Computed values

At the GGA-PBE level, H incorporated on the O sublattice (next to 1 Ti) in tetragonal perovskite lead titanate (16.7% H substitution) (remark: doubtful: the moment doesn't fit the electron count, so bands are partly filled on this k-mesh) shows a total magnetic moment per cell of 0.759 μB and a largest atomic spin magnetic moment of 0.456 μB.